Computed values

1. Co1 Y6 Zn1 in I4/mmm: r2SCAN meta-GGA energy of formation -0.08 eV per atom
2. AcON in C2/m: HSE06 hybrid DFT sizes of the largest moments within atomic spheres (N) 0.28 μB
3. NiSO<sub>3</sub>·6H<sub>2</sub>O in R3: r2SCAN+U+rVV10 electrons per atom (filled shells, Ni 3d) 8.2, band centre from the valence band top (filled shells, Ni 3d) -2.39 eV, electrons per atom (filled shells, H 1s) 0.4, band centre from the valence band top (filled shells, H 1s) -7.48 eV, electrons per atom (filled shells, S 3p) 2.1, band centre from the valence band top (filled shells, S 3p) -4.73 eV
4. Ba2NiPtO6 in Fm-3m: r2SCAN+U elastic constant (C11) 217 GPa, elastic constant (C12) 101 GPa, elastic constant (C44) 81.0 GPa
5. FeZrF6 in Immm: HSE06 hybrid DFT theoretical band gap 3.78 eV
6. Br6 Cr1 Sc1 in P-31c: HSE06 hybrid DFT theoretical band gap 3.21 eV
7. Fe6 Si5 V1 in Immm: r2SCAN meta-GGA plasma frequency 1.29 eV, rms Fermi velocity 2.37 ×10⁵ m/s, resistivity times mean free path 75.9 ×10⁻¹⁶ Ω m², lowest plasma frequency 0.47 eV, highest plasma frequency 1.57 eV, resistivity times mean free path along best axis 53.5 ×10⁻¹⁶ Ω m²
8. Au1 Bi1 Pd3 in P2<sub>1</sub>/m: r2SCAN meta-GGA field gradient Vzz (Bi) 19.7 ×10²¹ V/m², field gradient's asymmetry (Bi) 0.47, quadrupole coupling size (Bi) 201 MHz, highest NQR line (Bi) 32.9 MHz
9. Au4 Ba8 Ca1 in C2/m: r2SCAN meta-GGA mean Bader charge (Ba) 0.97 e, mean Bader charge (Ca) -1.00 e, mean Bader charge (Au) -1.68 e
10. CaFeSi2O6 in P-1: r2SCAN+U shifted to the HSE06 gap refractive index at 589 nm (at 39° from b) 1.71, refractive index at 589 nm (at 34° from a) 1.71, refractive index at 589 nm (at 48° from c) 1.72
11. Ba3 Cu1 O9 Ru2 in C2/m: r2SCAN meta-GGA energy above hull 15 meV/atom, cohesive energy 5.20 eV/atom, density 6.95 g/cm³
12. Ge1 Mg1 Te2 in R-3m: r2SCAN+rVV10 volume 26.5 Å³ per atom
13. Cl9 Fr1 W3 in P-3: r2SCAN+U+rVV10 net moment 0.00 μB per atom
14. As5 Eu1 Th4 in C2/m, Eu-151 Moessbauer spectrometry: r2SCAN+rVV10 isomer shift against EuF3 (Eu) -8.8 mm/s, quadrupole coupling (Eu) -0.60 mm/s, field gradient Vzz (Eu) -0.48 ×10²¹ V/m², field gradient's asymmetry (Eu) 0.07
15. Sr2Mg3Au2 in C2/m: r2SCAN meta-GGA interband ε2 (0.5 eV) 74, interband ε2 (0.75 eV) 62, interband ε2 (1 eV) 38, interband ε2 (1.25 eV) 22, interband ε2 (1.5 eV) 16, interband ε2 (2 eV) 14
16. CsLiPuTe3 in Cmcm: r2SCAN+rVV10 electron mass (along c) 2.0 m_e, electron mass (along a) 4.6 m_e
17. C<sub>26</sub>H<sub>24</sub>N<sub>6</sub>O<sub>4</sub> in P-1: r2SCAN+rVV10 mean Bader basin volume (C) 10.0 Å³, mean Bader basin volume (H) 5.4 Å³, mean Bader basin volume (O) 16.8 Å³, mean Bader basin volume (N) 14.4 Å³
18. TaMo3 in P21/m: r2SCAN meta-GGA unscreened plasma energy of free electrons 6.48 eV, least unscreened plasma energy over polarisations 6.25 eV, lowest plasmon 10.99 eV, plasmonic quality −ε1/ε2 at 633 nm 0.05, sunlight absorbed by an opaque piece 34 %, daylight through a 10 nm film 16 %
19. Al1 Hf1 Ti2 in Cmcm: r2SCAN meta-GGA reflectance (450 nm) 53 %, reflectance (550 nm) 55 %, reflectance (633 nm) 54 %, reflectance (650 nm) 54 %
20. AgAu5In2 in Pbam: r2SCAN meta-GGA mean Bader basin volume (Ag) 16.3 Å³, mean Bader basin volume (Au) 19.9 Å³, mean Bader basin volume (In) 15.8 Å³
21. La2 Sr1 Te4 in I-42d: r2SCAN+rVV10 bulk over shear modulus 1.78, longitudinal sound speed 3.67 km/s, transverse sound speed 2.08 km/s, mean sound speed 2.31 km/s, Debye temperature 215 K, minimum lattice thermal conductivity 0.42 W/(m K)
22. Ni5 Sb1 Te2 in I4/mmm: r2SCAN+rVV10 permittivity at 633 nm (ε1) -8.1, permittivity at 633 nm (ε2) 16
23. W2BeB in Amm2: r2SCAN meta-GGA interband ε2 (0.5 eV) 44, interband ε2 (0.75 eV) 38, interband ε2 (1 eV) 30, interband ε2 (1.25 eV) 23, interband ε2 (1.5 eV) 23, interband ε2 (2 eV) 15
24. TaSe2 in R-3m: r2SCAN+rVV10 mean Bader charge (Ta) 1.72 e, mean Bader charge (Se) -0.86 e
25. Ag6SiO4(SO4) in I41/amd: r2SCAN meta-GGA mean Bader basin volume (Ag) 17.8 Å³, mean Bader basin volume (Si) 2.8 Å³, mean Bader basin volume (S) 3.4 Å³, mean Bader basin volume (O) 13.0 Å³
26. B2 Ge1 O6 V1 in R-3: r2SCAN+U quadrupole coupling size (V) 1.70 MHz, highest NQR line (V) 0.365 MHz, field gradient Vzz (B) 2.82 ×10²¹ V/m², field gradient's asymmetry (B) 0.00, quadrupole coupling size (B) 2.77 MHz, highest NQR line (B) 1.38 MHz
27. BaGdCuSeS2 in Cmcm: r2SCAN+rVV10 shifted to the HSE06 gap theoretical onset above band gap 0.61 eV, onset of direct absorption at 10 per μm 3.39 eV, direct absorption at 589 nm 0.00 per μm, efficiency of an ideal solar cell 0.5 μm thick by direct absorption 8.1 %
28. O25 P6 Sr10 in P3: r2SCAN meta-GGA density 4.06 g/cm³
29. Mg1 Pt9 Zn2 in P4/mmm: r2SCAN meta-GGA (remark: metallic, and in good metals electrons carry most of the heat) bulk over shear modulus 2.86, longitudinal sound speed 4.31 km/s, transverse sound speed 2.10 km/s, mean sound speed 2.36 km/s, Debye temperature 286 K, minimum lattice thermal conductivity 0.78 W/(m K)
30. B5 Be6 Cs1 Na2 O15 in C2: r2SCAN meta-GGA bulk over shear modulus 2.60, longitudinal sound speed 7.79 km/s, transverse sound speed 3.93 km/s, mean sound speed 4.41 km/s, Debye temperature 587 K, minimum lattice thermal conductivity 1.7 W/(m K)
31. Cu4 Ni1 Y5 in P4/mmm: r2SCAN meta-GGA field gradient Vzz (Ni) 0.27 ×10²¹ V/m², field gradient's asymmetry (Ni) 0.00, quadrupole coupling size (Ni) 1.05 MHz, highest NQR line (Ni) 0.524 MHz
32. Ag1 Y5 in C2/m: r2SCAN meta-GGA bulk modulus 43 GPa